DFT results

gaseous SiH2F2⁺, doublet, cation of: difluorosilane by ωB97X-D3(BJ) → highest hydrogen atomic spin population (Hirshfeld) 0.62, Hirshfeld spin population on each F atom 0.04
gaseous SnH3Cl⁺, doublet, cation of: chlorotrihydridotin by ωB97X-D3(BJ) → highest hydrogen atomic spin population (Hirshfeld) 0.28, Hirshfeld atomic spin population of chlorine 0.51